{"formula": "NiSbP", "sg": "P21/c", "xc": "DFT-r2SCAN", "450 nm reflectance [%]": 59, "550 nm reflectance [%]": 60, "633 nm reflectance [%]": 59, "650 nm reflectance [%]": 58}
{"formula": "Ca₂LaPt₉", "sg": "R-3m", "xc": "DFT-r2SCAN", "450 nm reflectance [%]": 56, "550 nm reflectance [%]": 62, "633 nm reflectance [%]": 63, "650 nm reflectance [%]": 63}
{"formula": "MgRh₂Sb", "sg": "Fm-3m", "xc": "DFT-r2SCAN", "450 nm reflectance [%]": 41, "550 nm reflectance [%]": 43, "633 nm reflectance [%]": 40, "650 nm reflectance [%]": 41}
{"formula": "Y₂Al₂SnSi", "sg": "Amm2", "xc": "DFT-r2SCAN", "450 nm reflectance [%]": 52, "550 nm reflectance [%]": 54, "633 nm reflectance [%]": 54, "650 nm reflectance [%]": 54}